At the ωB97M-V/SMD//B3LYP-D4 with no outer waters level, the aqueous species InBr2(H2O)4⁺ (octahedral, S = 0) shows an In–Br Wiberg bond index of 0.76, a lowest In–OH2 Wiberg bond index of 0.26 and a largest Wiberg index between indium and any aqua ligand of 0.27.